crystal & space group & system & theory & remark & equilibrium interstitial diffusion activation energy Q in the W-rich limit, measured from its lowest-energy site [eV] & equilibrium interstitial diffusion activation energy Q in the C-rich limit, measured from its lowest-energy site [eV] \\
\hline
WC & P-6m2, no. 187 & solute Mn atoms, rich limits from the elemental reference phases or the onset of spontaneous vacancy formation, neglecting secondary compound phases & RPBE on r²SCAN geometries & not checked against measurements & 8.26 & 8.66 \\